DFT results

tetragonal Ag1 Pt1 Ti1 in P4/nmm by AM05 -> volume per atom 15.8 Å³/atom
monoclinic Al3 As3 Ga1 Sb1 in Cm, -1.5% (100) biaxial strain, out-of-plane dimension fixed by hybrid DFT (HSE06) -> computed minimum vertical band gap 1.577 eV, energy relative to the unstrained structure 6.168 meV/atom, average in-plane stress (tensile positive) -2.790 GPa
NbNi in P4/nmm by PBEsol+DMFT -> largest lasting magnetic moment of any d shell in the paramagnetic regime 0.121 μ_B, largest instantaneous d-electron local moment 1.752 μ_B, quasiparticle mass enhancement 1.200
Ta2TiSiC4 in P3m1 by hybrid DFT (HSE06) -> lowest zone-centre optic mode frequency (negative when imaginary) 65.97 cm^-1
monoclinic Ba1 Pb1 S2 in Pm, keeping the BaSnS2 lattice by PET-OMAD-S (machine-learned potential) -> lowest zone-centre optic mode frequency (negative when imaginary) 48.10 cm^-1
orthorhombic Cd1 Mg1 S1 Se1 in Pmm2 by PET-MAD-S 1.6 (machine-learned potential) -> volume per atom 25.7 Å³/atom
NbTa3 in P42/mmc by PET-MAD-S 1.6 (machine-learned potential) -> bulk elastic modulus 155 GPa
cubic Co1 In1 Mn2 in F-43m, -1.5% (111) biaxial strain, out-of-plane dimension fixed by CHGNet 0.3.0 (machine-learned potential) (remark: not the ground state; without LO-TO splitting) -> maximum zone-center phonon frequency (no LO-TO splitting) 211 cm^-1
hexagonal N1 Ta1 in P63/mmc by DFT (PBEsol) -> enthalpy of formation -1.12 eV atom⁻¹; vs observed: N1 Ta1 (phase not stated): formation enthalpy -252.3 kJ/mol, or -1.307 eV/atom (298 K)
trigonal Ge7 Si4 Sn1 in P3m1 by r2SCAN+rVV10 -> volume per atom 22.6 Å³/atom
rhombohedral Al1 Ga1 Mg3 Se6 in R3m by MACE-MPA-0 (machine-learned potential) -> elastic stiffness c44 10.47 GPa, Poisson's ratio (Voigt–Reuss–Hill average) 0.338, longitudinal sound velocity v_l (polycrystalline) 3.877 km/s, polycrystalline shear wave velocity 1.919 km/s, elastic Debye temperature θ_D 218.4 K
orthorhombic Ga2 Pb1 Te4 in Cccm by DFT (r2SCAN) -> volume per atom 32.7 Å³/atom
tetragonal K2 Na2 Se1 Te1 in P4mm by MS-PBEl -> electron effective mass 0.28 m0
Be2ZnCdSe4 in I-4 by r2SCAN+rVV10+SOC -> enthalpy of formation -0.83 eV atom⁻¹
orthorhombic Al5 Sb3 Te3 in Pmm2 by PET-MAD-S 1.6 (machine-learned potential) -> enthalpy of formation -0.39 eV atom⁻¹
tetragonal Ge1 Ir3 in I4/mcm, keeping the Ir3Si lattice by DFT (PBEsol) -> computed VBM–CBM gap 0.00 eV
orthorhombic Ag1 Sb1 Se3 in Cmcm by BLYP -> mean density of states in a window of roughly ±0.4 eV centred on E_F 0.256 states/eV per atom
monoclinic Al1 As1 Ga2 Te3 in Cm by PET-OMAD-S (machine-learned potential) -> VRH shear modulus G 24.06 GPa, Young's modulus (Voigt–Reuss–Hill average) 59.64 GPa, Poisson's ratio (Voigt–Reuss–Hill average) 0.239, longitudinal sound velocity v_l (polycrystalline) 3.649 km/s, polycrystalline shear wave velocity 2.136 km/s, elastic Debye temperature θ_D 232.0 K
YFe2P2 in I4/mmm by DFT (PBEsol) -> elastic stiffness c33 228.2 GPa, elastic stiffness c44 132.4 GPa, Poisson's ratio (Voigt–Reuss–Hill average) 0.205, longitudinal sound velocity v_l (polycrystalline) 7.200 km/s, polycrystalline shear wave velocity 4.388 km/s, elastic Debye temperature θ_D 607.2 K
rhombohedral In1 Lu1 O6 Zn3 in R3m by DFT (PBEsol) -> orientationally averaged effective hole mass (harmonic average) 0.960 m0, VRH shear modulus G 44.91 GPa, Young's modulus (Voigt–Reuss–Hill average) 121.3 GPa, elastic stiffness c11 214.3 GPa, elastic stiffness c12 136.2 GPa
tetragonal Be1 Cs2 O2 in I4/mmm by PBEsol+D3(BJ) -> computed minimum vertical band gap 2.943 eV
monoclinic Al1 Ga1 In1 Sb3 in Cc by PET-MAD-S 1.6 (machine-learned potential) -> enthalpy of formation -0.24 eV atom⁻¹
Au2HgSiS3Se in Cm by DFT (r2SCAN) -> volume per atom 23.9 Å³/atom
VNi2Si2 in I4/mmm, on the lattice of TaNi2Si2 by hybrid DFT (HSE06) -> lowest zone-centre optic mode frequency (negative when imaginary) 150.7 cm^-1
tetragonal Pd3 W1 in I4/mmm, uniaxial strain ε = +2% along [110] by HISS -> volume per atom 14.6 Å³/atom
tetragonal Cu1 In1 Mg1 in I4mm by rMS-RPBEl (remark: doubtful) -> mean Fermi velocity ⟨v_F⟩ 9.593 10⁵ m/s
monoclinic Al1 Ga2 Te3 in C2/m, uniaxial strain ε = -2.4% along [010] by r2SCAN0 -> computed minimum vertical band gap 2.978 eV
Ni3Sn in P63/mmc by DFT (r2SCAN) -> mean density of states in a window of roughly ±0.2 eV centred on E_F 0.567 states/eV per atom
Cd1 Te1, uniaxial strain ε = +2% along [001] by MS2 -> computed VBM–CBM gap 0.98 eV; vs observed: unstrained Cd1 Te1 (F-43m): band gap 1.5 eV (bulk)
orthorhombic Ir2 Mo1 in Cmcm by MACE-MPA-0 (machine-learned potential) -> lowest zone-centre optic mode frequency (negative when imaginary) 90.46 cm^-1
rhombohedral Bi2 Cr1 In1 O6 in R3 by DFT (r2SCAN) -> volume per atom 13.2 Å³/atom
YZr2Pt2Rh in I4mm by DFT (PBEsol) -> mean density of states in a window of roughly ±0.4 eV centred on E_F 0.809 states/eV per atom, largest normal-mode wavenumber at the simulation cell's Brillouin-zone center 201.3 cm^-1